Computed values

formula, symmetry, case, method, remark, result
α-quartz SiO2, P3221, "C on Si's site next to interstitial H, charge -1, C1 symmetry, local vibrational mode: the highest of 6, mainly a stretch of C-H", RPBE at r2SCAN's lattice, -, harmonic vibrational frequency 2930 cm⁻¹
non-crystalline InGaZnO4 formed by cooling at 3 kelvin per picosecond, -, "Zn atom (bonded to 4 O and 1 H; to 4 O without the defect; 2.01 Å from the defect) at interstitial H (charge -1; as H on metal; nearest metals Ga at 1.6 Å, Zn at 2.0 Å, Zn at 2.4 Å, Ga at 3.1 Å and Zn at 3.1 Å)", DFT (r2SCAN), such values missed their lab check; a learned potential made the glass; usually not the lowest form at this charge, zinc-67 quadrupolar coupling C_Q -23.6 MHz; EFG asymmetry parameter η 0.65